Computed values

Task: estimate the hybrid DFT (HSE06) result for the point defect Ca_Ga in alpha-GaN (most stable geometry for each charge state) (remark: not checked against measurements).
Answer: (+/0) thermodynamic transition level above the valence band edge 0.05 eV, pressure coefficient of the (+1/0) transition level relative to the valence band maximum -6 meV/GPa and shift per unit pressure of the (+1/0) trap depth measured from the conduction band edge, EC − ET 44 meV/GPa

Task: estimate the hybrid DFT (HSE06) result for interstitial Ta in α-AlF3 [R-3c] (remark: a lower state may be missing; spin-orbit coupling matters here, and is left out; less sure for a partly filled d or f shell; the host's gap may be too narrow; this method missed its lab check).
Answer: (+/0) thermodynamic transition level above the valence band edge 8.21 eV and donor ionization energy (+/0) 2.32 eV

Q: What does DD-r2SCAN give for the Cl_O-H_i associate in m-ZrO2 (most stable geometry for each charge state) (remark: not checked against measurements)?
A: The (2+/0) thermodynamic transition level above the valence band edge is 4.21 eV, the pressure coefficient of the (+2/0) transition level relative to the valence band maximum is 11 meV/GPa and the shift per unit pressure of the (+2/0) trap depth measured from the conduction band edge, EC − ET is -9 meV/GPa.

Q: What does hybrid DFT (HSE06) give for the V_Zn-V_Zn associate in cubic ZnS (most stable geometry for each charge state) (remark: the pair may not be bound; not checked against measurements)?
A: The (2−/3−) thermodynamic transition level above the valence band edge is 2.14 eV.

Q: What does hybrid DFT (HSE06) give for O_S in free-standing puckered monolayer SnS (remark: the defect holds the carrier little better than the perfect sheet does; an unsure charge correction; such values missed their lab check)?
A: The (2+/0) thermodynamic transition level above the valence band edge is 0.00 eV, the (2+/0) thermodynamic transition level below the conduction band edge is 2.24 eV and the (+2/0) charge transition level relative to the vacuum level is -5.21 eV.

Q: What does r2SCAN+rVV10 give for C at the S site of a free-standing 2H-phase Janus MoSSe monolayer (remark: such values missed their lab check)?
A: The (+/0) thermodynamic transition level above the valence band edge is -0.27 eV, the donor ionization energy (+/0) is 1.94 eV, the (+1/0) charge transition level relative to the vacuum level is -6.15 eV, the acceptor ionization energy (0/−) is 1.28 eV, the (0/−) thermodynamic transition level below the conduction band edge is 0.39 eV and the (0/-1) charge transition level relative to the vacuum level is -4.60 eV.

Task: estimate the DFT (r2SCAN) result for the point defect P_Al in α-Al2O3 [R-3c] (most stable geometry for each charge state) (remark: not checked against measurements).
Answer: acceptor ionization energy (0/−) 5.19 eV, pressure coefficient of the (0/-1) transition level relative to the valence band maximum 19 meV/GPa and shift per unit pressure of the (0/-1) trap depth measured from the conduction band edge, EC − ET 30 meV/GPa

Task: estimate the DD-PBE0 on r2SCAN geometries result for an extra Al atom in amorphous SiO2 with one OH group to six Si (mean over cells' lowest sites) (remark: not checked against measurements; the glass is a bond-switching model).
Answer: (3+/+) thermodynamic transition level above the valence band edge 3.72 eV

Q: What does rev-vdW-DF2 give for substitutional Co–S vacancy complex, with Co at the Mo site, in freestanding monolayer 2H-MoS2 (remark: such values missed their lab check)?
A: The (+/0) thermodynamic transition level above the valence band edge is 0.30 eV, the donor ionization energy (+/0) is 1.42 eV, the (+1/0) charge transition level relative to the vacuum level is -5.86 eV, the acceptor ionization energy (0/−) is 1.40 eV, the (0/−) thermodynamic transition level below the conduction band edge is 0.32 eV and the (0/-1) charge transition level relative to the vacuum level is -4.76 eV.

Task: estimate the r2SCAN+rVV10 with spin–orbit coupling result for a freestanding 2H-phase WSe2 monolayer with one Se atom replaced by W under 4% in-plane biaxial tension (remark: such values missed their lab check).
Answer: acceptor ionization energy (0/−) 1.05 eV, (0/−) thermodynamic transition level below the conduction band edge -0.09 eV and (0/-1) charge transition level relative to the vacuum level -4.21 eV

Task: estimate the r2SCAN with HSE06 band edges result for Se on O's site in MgO [Fm-3m] (remark: a charge may not be stable; an unsure finite-size correction; the carriers may be the host's own; the host's gap may be too narrow).
Answer: (4+/2+) thermodynamic transition level above the valence band edge 0.28 eV and (4+/2+) thermodynamic transition level below the conduction band edge 6.25 eV

Q: What does hybrid DFT (HSE06) give for substitutional defect Bi_Ga in an unsupported GaSe sheet one monolayer thick (remark: such values missed their lab check)?
A: The (+/0) thermodynamic transition level above the valence band edge is 0.60 eV, the donor ionization energy (+/0) is 2.25 eV, the (+1/0) charge transition level relative to the vacuum level is -5.71 eV, the acceptor ionization energy (0/−) is 2.54 eV, the (0/−) thermodynamic transition level below the conduction band edge is 0.31 eV and the (0/-1) charge transition level relative to the vacuum level is -3.77 eV.